Computed values

Within ωB97X-D3(BJ), gaseous WF2Cl3⁻ (triplet, anion of: trichlorodifluorotungsten) is found to have a zero-point vibrational energy (ZPVE) of 0.209 eV, a smallest harmonic wavenumber of 96 cm-1 and a harmonic wavenumber of the highest-frequency mode of 658 cm-1.

Within ωB97X-D3(BJ), gaseous Sn(tBu)(NMe2)⁺ (doublet, cation of: (tert-butyl)(dimethylamido)tin) is found to have a zero-point vibrational energy (ZPVE) of 5.514 eV.

gaseous SiEt2Cl (name: chlorodiethylsilicon) was studied in ωB97X-D3(BJ), where its zero-point vibrational energy (ZPVE) equals 3.645 eV.

gaseous Sb(NMe2)2⁺ (singlet, cation of: bis(dimethylamido)antimony) was studied in ωB97X-D3(BJ), where its zero-point vibrational energy (ZPVE) equals 4.534 eV.

gaseous Fe(OAc)2⁻ (quartet, rearranged, anion of: bis(acetato)iron) was studied in ωB97X-D3(BJ), where its zero-point vibrational energy (ZPVE) equals 2.760 eV.

Within ωB97X-D3(BJ), gaseous Si(NMe2)2(OMe)⁻ (singlet, anion of: bis(dimethylamido)(methoxo)silicon) is found to have a zero-point vibrational energy (ZPVE) of 5.601 eV.

Within ωB97X-D3(BJ), gaseous HfCp⁺ (singlet, cation of: (cyclopentadienyl)hafnium) (remark: a ground state's spin is unsure) is found to have a zero-point vibrational energy (ZPVE) of 2.294 eV.

Within ωB97X-D3(BJ), gaseous Si2Cl6 (name: hexachlorodisilane (HCDS)) is found to have a zero-point vibrational energy (ZPVE) of 0.342 eV, a smallest harmonic wavenumber of 21 cm-1 and a harmonic wavenumber of the highest-frequency mode of 657 cm-1.

gaseous TiF2(OH)⁻ (singlet, anion of: difluoro(hydroxo)titanium) was studied in ωB97X-D3(BJ), where its zero-point vibrational energy (ZPVE) equals 0.413 eV, its smallest harmonic wavenumber equals 123 cm-1 and its harmonic wavenumber of the highest-frequency mode equals 3855 cm-1.

gaseous NbO(OMe)3⁻ (doublet, anion of: trimethoxooxoniobium) was studied in ωB97X-D3(BJ), where its zero-point vibrational energy (ZPVE) equals 3.420 eV.

gaseous IrCl3(OH)⁺ (singlet, cation of: trichloro(hydroxo)iridium) was studied in ωB97X-D3(BJ), where its zero-point vibrational energy (ZPVE) equals 0.512 eV, its smallest harmonic wavenumber equals 111 cm-1 and its harmonic wavenumber of the highest-frequency mode equals 3628 cm-1.

Within ωB97X-D3(BJ), gaseous RuF(CO)⁺ (triplet, cation of: carbonylfluororuthenium) (remark: a ground state's spin is unsure) is found to have a zero-point vibrational energy (ZPVE) of 0.274 eV.

gaseous AlMe2(NEtMe)⁺ (doublet, cation of: (ethylmethylamido)dimethylaluminium) was studied in ωB97X-D3(BJ), where its zero-point vibrational energy (ZPVE) equals 4.925 eV.

Within ωB97X-D3(BJ), gaseous SnCl3I⁻ (doublet, anion of: trichloroiodotin) is found to have a zero-point vibrational energy (ZPVE) of 0.090 eV, a smallest harmonic wavenumber of 34 cm-1 and a harmonic wavenumber of the highest-frequency mode of 328 cm-1.

Within ωB97X-D3(BJ), gaseous GeCl2(OMe)⁺ (singlet, cation of: dichloro(methoxo)germanium) is found to have a zero-point vibrational energy (ZPVE) of 1.247 eV, a smallest harmonic wavenumber of 73 cm-1 and a harmonic wavenumber of the highest-frequency mode of 3212 cm-1.

gaseous CrOF⁻ (quintet, anion of: fluorooxochromium) was studied in ωB97X-D3(BJ), where its zero-point vibrational energy (ZPVE) equals 0.098 eV.

gaseous Ir(O)H⁺ (quartet, cation of: hydridooxoiridium) was studied in ωB97X-D3(BJ), where its zero-point vibrational energy (ZPVE) equals 0.253 eV.

Within ωB97X-D3(BJ), gaseous PHMe⁻ (singlet, anion of: hydrido(methyl)phosphorus) is found to have a zero-point vibrational energy (ZPVE) of 1.187 eV, a smallest harmonic wavenumber of 236 cm-1 and a harmonic wavenumber of the highest-frequency mode of 3074 cm-1.

gaseous SiF(NH2)3 (name: triaminofluorosilane) was studied in ωB97X-D3(BJ), where its zero-point vibrational energy (ZPVE) equals 2.260 eV.

gaseous Ti(tBu)Cl3 (name: (tert-butyl)trichlorotitanium) was studied in ωB97X-D3(BJ), where its zero-point vibrational energy (ZPVE) equals 3.412 eV.

Within ωB97X-D3(BJ), gaseous MoH2F⁺ (quintet, rearranged, cation of: fluorodihydridomolybdenum) is found to have a zero-point vibrational energy (ZPVE) of 0.435 eV.

gaseous SnMe3(dmae)⁺ (doublet, cation of: (2-dimethylaminoethoxo)trimethyltin) was studied in ωB97X-D3(BJ), where its zero-point vibrational energy (ZPVE) equals 6.868 eV.

gaseous IrF5 (name: iridium pentafluoride) was studied in ωB97X-D3(BJ), where its zero-point vibrational energy (ZPVE) equals 0.307 eV, its smallest harmonic wavenumber equals 112 cm-1 and its harmonic wavenumber of the highest-frequency mode equals 751 cm-1.

Within ωB97X-D3(BJ), gaseous Ag(O2CH)⁺ (doublet, cation of: (formato)silver) is found to have a zero-point vibrational energy (ZPVE) of 0.578 eV, a smallest harmonic wavenumber of 121 cm-1 and a harmonic wavenumber of the highest-frequency mode of 3180 cm-1.